Computed values

When Sr6Bi2AsN (Fm-3m) is calculated with r²SCAN+rVV10, the V/N is 33.1 Å3/atom.
When LaNbF7 (Pmmn) is calculated with r²SCAN+rVV10, the V/N is 13.7 Å3/atom.
When Cs2CrSnCl6 (I4/mmm) is calculated with r²SCAN+rVV10, the V/N is 29.0 Å3/atom.
We ran r²SCAN+U on NaCrTi2O6 (Cm) and found that its V/N is 12.9 Å3/atom.
We ran r²SCAN+rVV10 on Li2Ca(CO3)2 (R-3) and found that its V/N is 10.4 Å3/atom.
When KCuF4 (Cmcm) is calculated with DFT (r2SCAN), the V/N is 14.4 Å3/atom.
We ran r²SCANh on La2TiO2N2 (I4/mmm) and found that its V/N is 14.0 Å3/atom.
When YTcN3 (R3c) is calculated with DFT (r2SCAN), the V/N is 12.0 Å3/atom.